With r²SCAN+rVV10, we obtain for a two-dimensional structure of SnPt2S2Te3Se (+2.4% uniaxial strain along the shortest lattice vector, other dimensions fixed) (remark: doubtful) an effective mass of electrons of 4.22 mₑ. With PBE, we obtain for La2Ag5Al (space group R-3m, No. 166) an a-axis lattice constant of 5.133 angstrom, a lattice constant c of 24.04 angstrom, a mass density of 7.664 g cm⁻³ and a nearest-neighbor distance averaged over all atoms of 2.927 angstrom. With PBE, we obtain for CrNbN2 (space group P3m1, No. 156) a mass density of 6.076 g cm⁻³, a nearest-neighbor distance averaged over all atoms of 1.930 angstrom, an a-axis lattice constant of 3.156 angstrom, a lattice constant c of 5.478 angstrom and an average distance from the Cr site to its 4 nearest neighbors of 1.891 angstrom. Calculations on ScInAl2N4 (space group Imma, No. 74) (Imma ordering, 62% unlike pairs) with PBEsol yield a V/N of 10.2 Å3/atom. Calculations on Cd5Zn3SSe7 (space group R3m) with Stillinger-Weber (force field) yield a V/N of 25.4 Å3/atom. With PBEsol, we obtain for a two-dimensional structure of SnGeO4 (+1.6% uniaxial strain along the shortest lattice vector, other dimensions fixed) an EA of 5.56 eV. Calculations on Nb3W3C4 (space group P4mm, No. 99) (at p = 2.5 GPa) with r2SCAN yield an a-axis lattice constant of 3.116 angstrom, a lattice constant c of 12.48 angstrom, a mass density of 12.03 g cm⁻³, a nearest-neighbor distance averaged over all atoms of 2.124 angstrom and an avg. 1NN shell distance (W site) of 2.159 angstrom. With PBEsol, we obtain for SnGeSi2O8 (space group C2, No. 5) (uniaxial strain ∥ [100]: -0.8%) an effective mass of electrons of 0.60 mₑ.